DFT results

- amorphous InGaZnO4 (cooled at 270 K/ps), O atom (bonded to 3 Ga at 1.89 to 2.03 Å), defect-free, quenched sample 1: r2SCAN (remark: such values missed their lab check; a learned potential made the glass) ¹⁷O QCC (C_Q) -4.26 MHz, asymmetry parameter of the nuclear quadrupole interaction 0.75